the surface step Ir(acac)3* → Ir(acac)2* + acac* on a slab of Ir(211) carrying 1.1 preadsorbed acetylacetonate per nm² (1.82 nm² cell, acac: acetylacetonate) was studied in r2SCAN+rVV10//rev-vdW-DF2 (remark: the same calculation in rev-vdW-DF2 missed its lab check on clean surfaces' barriers; DFT didn't follow the whole path), where its activation barrier relative to the adsorbed reactant equals 1.28 eV.